DFT results

r2SCAN+rVV10 on r2SCAN geometries run on C (Fd-3m), cleavage on the (110) plane, cut between atomic planes 1.26 Å apart (remark: not checked against measurements) finished: ideal work of separation to form two surfaces relaxed with (1×1) periodicity = 11.99 J m⁻², unrelaxed work of separation (both surfaces combined) = 14.76 J m⁻², peak cohesive stress in unrelaxed cleavage, approximated by the stress at r2SCAN's peak-stress opening = 132.2 GPa
DFT (r2SCAN) run on Al (Fm-3m, #225), free-standing [111] nanowire (d = 2.1 nm), 151 atoms per repeat, 300 K, current along the wire (remark: not checked against measurements; the k-mesh may miscount a channel) finished: ballistic conductance = 29.9 G₀, ballistic conductance per unit cross-sectional area = 0.667 ×10¹⁵ S/m², ballistic conductance per unit area normalised by its bulk value = 0.475, electrical conductivity normalized to the bulk value for the same constant relaxation time = 0.253
r2SCAN-D4//PBE0-D3(BJ) run on gas-phase reaction TiBr4 → TiBr3 + Br (remark: not checked against measurements) finished: heat of reaction, ΔH, at 298 K = 338.3 kJ/mol
DFT (r2SCAN) run on interstitial O near the interface of amorphous HfO2 on amorphous In3GaZn2O8, 5.8 Å into the amorphous In3GaZn2O8 from interface 2, bonded to 1 O at charge +2, bonded to 1 Ga + 2 In + 1 Zn at charge -2 (remark: one site in one model; a metastable level in HSE06; the glass itself may hold the carrier; includes a wider rearrangement of the stack; the defect moves or rebonds away from this site; not converged with the cell's size; the same calculation in HSE06 missed its lab check) finished: E_t − E_v (+2/+1), a-In3GaZn2O8 = 0.01 eV
r2SCAN+rVV10 run on a-SiO2 (normal density, bond-switching model), one Ne atom, at one cell's bottleneck, centred 2.52 Å from the nearest atom of the undisturbed glass, closest contact Ne to O 2.59 Å (remark: this method missed its lab check on average over such films; the glass is a bond-switching model) finished: bottleneck energy of the easiest permeation path through the glass, relative to the permeant in vacuum = -0.01 eV, bottleneck energy of the easiest diffusion path through the glass, relative to the most stable site = 0.14 eV, zero-point energy correction to the permeation barrier = 0.02 eV
LAK on r2SCAN geometries run on amorphous In-Ga-Zn oxide (In:Ga:Zn = 3:1:2), In atom (with a share of the trapped electrons; neighbours O at 2.16, 2.20, 2.30 and 2.37 Å; nearest metal In at 2.81 Å; 4.07 Å from the defect) at interstitial H (charge -1; as a hydroxyl; nearest metals In at 2.6 Å, In at 2.7 Å, In at 3.0 Å, In at 3.0 Å and In at 3.1 Å) (remark: such values missed their lab check, which had only other elements; a learned potential made the glass; the structure isn't a minimum in HSE06; it may ionize in a larger cell; metals trap two of the electrons, and in HSE06 such forms are almost never as stable as charge +1; includes a lasting rearrangement of the glass) finished: ¹¹⁵In quadrupolar coupling constant C_Q = 264 MHz, asymmetry η_Q of the quadrupole coupling tensor = 0.85
ωB97M-V//ωB97X-D3(BJ) run on the gas-phase oxidative addition RhCl(CO)2 + NH3 → RhH(NH2)Cl(CO)2 (remark: this method missed its lab check on activation energies) finished: ΔH‡ (298 K, singlet path, vs. separated reactants) = 56.5 kJ/mol
DFT (r2SCAN) run on AlSb (F-43m), twin lamella three spacings thick on (111), both faces together, repeated every 54 Å (remark: not checked against measurements) finished: calculated reference band gap, defect-free bulk = 1.503 eV
DFT (r2SCAN) run on O2 interstitial in amorphous In-Ga oxide with a cation ratio of In:Ga = 1:2, at a site beside a void where it rests at charge 0 as a triplet O2 molecule, with O bonded to no metal, and O bonded to no metal, Fermi level at the conduction band minimum, against O2 gas (remark: a learned potential made the glass; not checked against measurements, and a related check on crystals missed; without dispersion; one site in one model) finished: formation energy in charge state 0 = 0.80 eV, formation energy in charge state -1 = 0.48 eV
scalar-relativistic Hartree-Fock run on an isolated pair of neutral Mn and Ta atoms, lowest electronic state found, head-on collision, by centre-of-mass energy (remark: not checked against measurements; lacks spin-orbit coupling, which matters here) finished: r_min(E = 3 eV) = 1.988 Å, r_min(E = 10 eV) = 1.607 Å, r_min(E = 30 eV) = 1.312 Å, r_min(E = 100 eV) = 1.049 Å
scalar-relativistic ωB97M-V run on isolated neutral Sc–Xe atom pair, lowest electronic state found, relative to the separate atoms (remark: not checked against measurements) finished: E_int at R = 1.2 Å = 92.10 eV, E_int at R = 1.3 Å = 65.57 eV, E_int at R = 1.4 Å = 47.11 eV, E_int at R = 1.5 Å = 33.55 eV, E_int at R = 1.6 Å = 24.01 eV, E_int at R = 1.8 Å = 12.41 eV
DFT (r2SCAN) run on amorphous InGaZnO4 (a-InGaZnO4), O atom (bonded to 1 In and 3 Zn; 3.71 Å from the defect) at interstitial H (charge +1; as a hydroxyl; nearest metals Ga at 2.3 Å, Ga at 2.4 Å, Zn at 2.6 Å, Zn at 2.6 Å and Ga at 2.9 Å) (remark: not checked against measurements; a learned potential made the glass; without the cell's charged background, about 0.2 eV higher per unit of positive charge; with the core hole its sign may differ) finished: initial-state O 1s core-level binding energy shift relative to the O average in the defect-free film = -0.52 eV, O 1s binding energy shift without final-state effects, relative to the same atom in the absence of the defect = 0.16 eV
DFT-PBEsol run on zincblende GaP (F-43m, #216), Cu(i) diffusion, path: the lowest for long-range travel, charge +1 (remark: not checked against measurements) finished: migration barrier = 0.47 eV, volume of migration, defined as +∂E_m/∂p = -0.7 Å³, ∂E_m/∂ε_biax in the (001) plane, tensile strain positive = 4 meV/%, minimum strain derivative of the migration barrier over orientations, uniaxial stress along [110] (tensile strain positive) = -2 meV/%, upper limit over orientations of the slope of hopping barrier versus tensile strain, uniaxial loading along [110] = 7 meV/%
rev-vdW-DF2 run on surface reaction CH2CH2I_ads → CH2CHI_ads + H_ads on single-crystal Ni(111) (remark: this method missed its lab check; the path may rise further; only an estimate, as no saddle converged; a reactant or product has no intact minimum; further bonds break past the saddle) finished: reaction barrier measured from the adsorbed reactant = 0.04 eV
ωB97M-V/SMD//B3LYP-D4 with no outer waters and a literature proton hydration energy run on dissociation of aqueous [Hg(OH)2(H2O)] into H⁺ and [Hg(OH)3]⁻ (remark: this method missed its lab check; the method's mean absolute error on like measurements is 4.1 log units) finished: pK_a at 25 °C = 19.3, ΔG°_rxn(25 °C) = 110.1 kJ/mol
RPBE//rev-vdW-DF2 run on the reaction Mo(CH2CCH2)* → Mo* + CH2CCH2* on Mo(321) finished: reaction barrier measured from the adsorbed reactant = 0.68 eV
RPBE on rescaled rev-vdW-DF2 geometries run on one nickel atom incorporated on the aluminum sublattice of CoAl at 4.1 Å below the Al/Co-terminated (110) face (remark: the same calculation in rev-vdW-DF2 missed its lab check on pure metals) finished: substitutional formation energy referenced to ferromagnetic solid Ni and to solid Al = 1.71 eV
scalar-relativistic LDA run on isolated neutral Zn–Mo atom pair, lowest electronic state found, spin-unrestricted (remark: unlike r2SCAN's) finished: net number of unpaired spins at a separation of 1.5 Å = 2, net number of unpaired spins at a separation of 1.8 Å = 4
PBE0-D3(BJ)//ωB97X-D3(BJ) run on gas-phase reaction Al(CH3)3 + Si(O)(OSiH3)2 → Al(OSi(CH3)(OSiH3)2)(CH3)2, second reactant: a molecular model of a silanone, which is an Si=O; surface modeled: silica (remark: not checked against measurements; the new group bends back onto the metal, which a surface may not allow) finished: reaction enthalpy ΔH_r (298 K) = -373.8 kJ/mol
DFT (r2SCAN) run on V_O + S near the interface of a-SiO2 on a-InGaZnO4 (model 2), 0.4 Å into the amorphous SiO2 from interface 1 (remark: one site in one model; a metastable level in HSE06; includes a wider rearrangement of the stack; the same calculation in HSE06 missed its lab check) finished: E_t − E_v (+2/+1), a-InGaZnO4 = 0.41 eV, E_t − E_v (+1/0), a-InGaZnO4 = 0.07 eV
RPBE on r2SCAN+rVV10 geometries run on one zirconium atom on an unsupported 1T-phase SnS2 monolayer with one sulfur vacancy on the upper side (remark: the same calculation in r2SCAN+rVV10 missed its lab check; may not be converged; the highest hop lies on one face, not in the crossing) finished: transition-state energy relative to the isolated atom, for passage through the sheet = -5.67 eV, ΔE_TS for passing through the sheet (ref. adatom on pristine sheet) = 0.31 eV
rev-vdW-DF2//r2SCAN+rVV10 run on beta-Si3N4 (0001) with 6.0 OH and 6.0 NH groups per nm², tricarbonyl(trimethylenemethane)ruthenium adsorbed on a full inhibitor layer of bis(dimethylamino)dimethylsilane (bound by SiMe2(NMe2)2 + H* → SiC4H12N* + C2H7N; 2.0 per nm²), 1.50 nm² cell (remark: not checked against measurements; the slab has a lower form) finished: adsorption energy for molecular (undissociated) adsorption, negative if favourable = -0.35 eV
rev-vdW-DF2 run on the reaction SiHCH2CHCH2* → CH2CHCH2* + SiH* on Ni/Si-terminated NiSi(111) (remark: this method missed its lab check; the surface itself rearranges) finished: reaction barrier measured from the adsorbed reactant = 0.89 eV
DFT-PBEsol run on AlN:Y (25 cat%), layered hexagonal structure with the layers fixed flat, stress-free, one quasi-random Al36Y12N48 cell (remark: not checked against measurements) finished: total energy relative to the wurtzite structure = 188.7 meV per formula unit